- NiZnSb [F-43m]: r2SCAN calculated density 8.03 g/cm³, formation energy ΔEcp relative to the most competing phases -28 meV per atom, cohesive energy 3.13 eV atom⁻¹, density of states at the Fermi energy 0.36 per eV per atom
- Ag3SnTe3 [No. 148]: r²SCAN+rVV10 volume per atom 27 Å³ per atom
- MgGaCrO4 [No. 91]: r²SCAN+U maximum local magnetic moment 2.42 Bohr magnetons, spontaneous magnetization 0.00 T, energy advantage of parallel spin alignment over the best alternative arrangement -17 meV per magnetic atom
- Ag2Ga2TeS3 [No. 5]: AMSET without the carriers' screening of phonons (r²SCAN's bands fitted to HSE06's, with spin-orbit coupling) hole mobility at 600 K (AMSET) 5 cm²/Vs, peak thermoelectric power factor (PF) for holes calculated with AMSET at 600 K 4.8 μW/(cm K²), Seebeck coefficient calculated with AMSET at 600 K and a hole concentration of 10¹⁹ cm⁻³ 452 uV/K, dimensionless figure of merit at 600 K, optimized over hole concentration, for an assumed phonon thermal conductivity 0.24, hole drift mobility along the second-best axis at T = 600 K from AMSET 4 cm²/Vs, polar optical phonon scattering rate of holes in the pure crystal at 600 K 203.1 per ps